We ran PBEsol+DMFT at 600 K with a fixed double counting on hexagonal NbCrGe in P-62m (double counting: fixed, bands: pbesol, kelvin: 600) and found that its share of the density of states projected onto magnetic ions at the poorer gap edge in dynamical mean-field theory (0 if there is no gap or a wide band sets it) is 0.00 %.
We ran r2SCAN+DMFT at 600 K with a fixed double counting on Mo3N2 in R-3m and found that its share of the density of states projected onto magnetic ions at the poorer gap edge in dynamical mean-field theory (0 if there is no gap or a wide band sets it) is 0.00 %.
We ran r2SCAN+DMFT at 600 K with a fixed double counting on tetragonal Ca₅LaCo₆N₆ in P-4m2 and found that its share of the density of states projected onto magnetic ions at the poorer gap edge in dynamical mean-field theory (0 if there is no gap or a wide band sets it) is 0.00 %.
When hexagonal TcMn₆Os in P-6m2 (double counting: fixed, kelvin: 600) is calculated with PBEsol+DMFT at 600 K with a fixed double counting, the share of the density of states projected onto magnetic ions at the poorer gap edge in dynamical mean-field theory (0 if there is no gap or a wide band sets it) is 0.00 %.